Computed values

Crystal & Symmetry & System & Method & Remark & Result \\
\hline
tetragonal TlLa$_2$MgN & P4/mmm & - & DFT (PBEsol) & - & E$_f$ -0.8 eV atom⁻¹ \\
tetragonal PtMo & P4/mmm & - & DFT (PBEsol) & - & product of resistivity and electron mean free path in the ab plane 5.860 10⁻¹⁶ Ω m²; c-axis resistivity scaling figure of merit (ρ$_{0λ}$) 8.441 10⁻¹⁶ Ω m² \\
hexagonal Al$_2$Pt$_3$Sr & P6/mmm & - & rev-vdW-DF2 & without LO-TO splitting & highest optical phonon frequency at Γ 373 cm⁻¹ \\
SrAlPd2Ga & I-4m2 & - & DFT (PBEsol) & - & V/N 20 Å3/atom \\
monoclinic Zn$_4$Ca$_3$BaGe$_4$ & C2/m & -1.6% strain applied along the [001] axis & r2SCAN meta-GGA & - & V/N 23 Å3/atom \\
rhombohedral AgSiAs & R3m & - & PET-OMat-S (machine-learned potential) & - & V/N 24 Å3/atom \\
cubic Pd$_3$Mn & Pm$\bar{3}$m & using the MnNi$_3$ cell parameters & r²SCAN+SOC & - & computed bandgap 0.0 eV \\
tetragonal Pd$_2$Ti & I4/mmm & -1% strain applied along the [001] axis & TPSS & - & density of states within about 0.2 eV of the Fermi energy 0.696 states/eV per atom; ⟨v$_F$⟩ 3.156 10⁵ m/s; energy relative to the unstrained structure 0.812 meV/atom; applied uniaxial stress (σ > 0 for tension) -1.556 GPa \\